sulvanite Cu3VS4 (space group P-43m) | the study of doping limits (r2SCAN, against HSE06's band edges) | upper limit of the Fermi level under n-type doping, measured down from the CBM -0.07 eV | E_F − E_V at the p-type doping limit -0.59 eV | larger of the n-type and p-type doping limits -0.07 eV